Computed values

Compound; Symmetry; Case; Method; Remark; Result
GaSn2Sb; I-42d; (110) surface, 9.0 Å thick film; MS-B86bl; doubtful; DOS near EF (about ±0.2 eV) 0.172 states/eV per atom
Zr3NbBi; C2/m; (001) surface, 11.0 Å thick film; hybrid DFT (HSE06); -; DOS near EF (about ±0.2 eV) 1.041 states/eV per atom
AgIn5Sb; I4mm; -; DFT (r2SCAN); -; DOS near EF (about ±0.2 eV) 0.451 states/eV per atom
AuAsTe; Cm; (010) surface, 8.0 Å thick film; DFT-PBEsol; -; DOS near EF (about ±0.2 eV) 0.353 states/eV per atom
HfTa2MoC4; C2/m; -; rMS-RPBEl; -; DOS near EF (about ±0.2 eV) 0.377 states/eV per atom
Ti3FeRh2; P4/mmm; (110) surface, 6.2 Å thick film; hybrid DFT (HSE06); doubtful; DOS near EF (about ±0.2 eV) 0.602 states/eV per atom
TiNiGe2; P4/nmm; -; r²SCAN-L; -; DOS near EF (about ±0.2 eV) 0.750 states/eV per atom
ZrCu3; P63/mmc; (0001) surface, 4.2 Å thick film; DFT (r2SCAN); doubtful; DOS near EF (about ±0.2 eV) 0.919 states/eV per atom
Ti3Co2; P4/mmm; (110) surface, 4.2 Å thick film; DFT-PBEsol; doubtful: two programs disagree under PBEsol; "DOS near EF (about ±0.2 eV) 1.046 states/eV per atom; highest spin magnetic moment among all atomic sites 0.000 Bohr magnetons"
TiSTe; P2/m; two-dimensional (2D) nanosheet, 1 monolayer; rMS-RPBEl; -; DOS near EF (about ±0.2 eV) 0.247 states/eV per atom
ScRhCuAl; F-43m; -; DFT (LDA); -; "DOS near EF (about ±0.2 eV) 0.571 states/eV per atom; ⟨vF⟩ 5.287 10⁵ m/s"
Ni5Cu; P4/mmm; -; PBEsol+SOC; -; "DOS near EF (about ±0.2 eV) 1.499 states/eV per atom; highest spin magnetic moment among all atomic sites 0.653 Bohr magnetons; largest absolute orbital contribution to an atom's magnetic moment 0.047 Bohr magnetons"
Ru2CoAl3; P4/mmm; (101) surface, 11.1 Å thick film; hybrid DFT (HSE06); doubtful: the cells may be in different spin or electronic states, so their differences needn't come from the stated change; DOS near EF (about ±0.2 eV) 0.373 states/eV per atom
LaRhGa; P4/nmm; (100) surface, 10.7 Å thick film; DFT-PBEsol; -; DOS near EF (about ±0.2 eV) 0.859 states/eV per atom
ZrNbTe4; C2/m; -; HSE06+D3(BJ); -; DOS near EF (about ±0.2 eV) 0.438 states/eV per atom
Cr2RhN; R3m; (11-20) surface, 6.7 Å thick film; DFT-PBEsol; doubtful; "DOS near EF (about ±0.2 eV) 1.087 states/eV per atom; spin polarization near EF 11.39 %; highest spin magnetic moment among all atomic sites 1.609 Bohr magnetons"
ZrAu2Ga; Fm-3m; (110) surface, 4.6 Å thick film; hybrid DFT (HSE06); -; DOS near EF (about ±0.2 eV) 0.565 states/eV per atom
IrZn8; -; (100) film, about 8 Å thick ({110} on the underlying cubic axes); DFT (r2SCAN); -; DOS near EF (about ±0.2 eV) 0.291 states/eV per atom
Hf2SeTe3; Pm; two-dimensional (2D) nanosheet, 3-layer; DFT (r2SCAN); -; DOS near EF (about ±0.2 eV) 0.106 states/eV per atom
Ba2Cu3Se2O2; I4/mmm; (100) surface, 4.0 Å thick film; hybrid DFT (HSE06); doubtful; DOS near EF (about ±0.2 eV) 0.328 states/eV per atom
Sc2InS; R-3m; -; DFT-PBEsol; -; "DOS near EF (about ±0.2 eV) 0.481 states/eV per atom; ⟨vF⟩ 4.254 10⁵ m/s; polycrystalline shear modulus in the Voigt-Reuss-Hill approximation 46.52 GPa; Young's modulus E in the Hill approximation 117.5 GPa; elastic stiffness c11 142.8 GPa; elastic stiffness c12 35.55 GPa"
VAgAl2; P4/mmm; (110) surface, 9.7 Å film; hybrid DFT (HSE06); -; DOS near EF (about ±0.2 eV) 0.260 states/eV per atom
Sc2TeSe; R-3m; (10-10) surface, 11.4 Å thick film; DFT (r2SCAN); -; DOS near EF (about ±0.2 eV) 0.704 states/eV per atom
Sc2TaNbGe2; P-4m2; (001) surface, 7.4 Å thick film; vdW-DF-C09; doubtful; DOS near EF (about ±0.2 eV) 1.017 states/eV per atom